Simulation summary

Ta14NbMo (Cmmm) by DFT-r2SCAN => Mo quadrupolar coupling constant CQ (absolute value) 0.618 MHz, highest ν_NQR(Mo) 0.169 MHz
SrNiRhAs2 (I-4m2) by DFT-r2SCAN => As quadrupolar coupling constant CQ (absolute value) 29.9 MHz, highest ν_NQR(As) 15.0 MHz
Al2GeO4 (Ama2) by DFT-r2SCAN => Ge quadrupolar coupling constant CQ (absolute value) 84.0 MHz, highest ν_NQR(Ge) 14.0 MHz
CsNaBi (P-1) by r2SCAN+rVV10 => Na quadrupolar coupling constant CQ (absolute value) 3.17 MHz, highest ν_NQR(Na) 1.62 MHz, bismuth electric field gradient (Vzz) 105 ×10²¹ V/m², EFG asymmetry (Bi) 0.14, Bi quadrupolar coupling constant CQ (absolute value) 1075 MHz, highest ν_NQR(Bi) 179 MHz